Calculations on an O atom (bonded to 1 In and 3 Zn; 3.08 Å from the defect) at an O vacancy (charge 0; the missing O was bonded to 4 In; nearest metals In at 1.5 Å, In at 2.1 Å, In at 2.2 Å, In at 2.6 Å and Zn at 3.7 Å) in amorphous oxide with a metal composition of In:Ga:Zn = 5:1:6 with HSE06 on r2SCAN geometries (remark: such values missed their lab check; a learned potential made the glass) yield a ¹⁷O NMR quadrupolar coupling parameter C_Q of -2.36 MHz.